DFT results

| compound | space group | method | Ag–neighbour distance averaged over the 2 closest atoms [Å] | Au–neighbour distance averaged over the 2 closest atoms [Å] |
|---|---|---|---|---|
| Bi2AuAgK4 | C2/m, monoclinic | PBE | 2.808 | 2.792 |